AcCu3 (space group P6_3/mmc) | r2SCAN | net magnetic moment μ: 0.00 Bohr magnetons per atom
SbTe (space group P-3m1) | r2SCAN+rVV10 | bulk modulus B_0: 33 GPa
Ir2Ge5(100) slab (space group C2/c) | RPBE | RPBE ΔE_ads(*H): -0.01 eV | OH adsorption energy (RPBE): 0.14 eV | relative adsorption energy E_ad(H) − E_ad(OH) at the RPBE level: -0.15 eV
Mn3FeGe2(010) slab (space group Ibam) | RPBE | RPBE ΔE_ads(*O): 0.33 eV | RPBE ΔE_ads(*C): 2.92 eV | carbon adsorption energy minus oxygen adsorption energy calculated with the RPBE functional: 2.59 eV
FeGa15Si16O48 (space group P31m), (0001) surface | r2SCAN | surface energy σ: 1.11 J m-2
LiGe2N3 (space group Imm2) | the study of doping limits (r2SCAN, against HSE06's band edges) | p-type Fermi level limit above E_v: 0.52 eV | E_CBM − E_pin for n-type doping: 0.11 eV
TaSb2(20-1) slab (space group C2/m) | r2SCAN | r²SCAN ΔE_ads(F): -1.099 eV
Ba5Sb4 (space group Cmce) | r2SCAN+rVV10 | volume per atom: 40.7 A^3/atom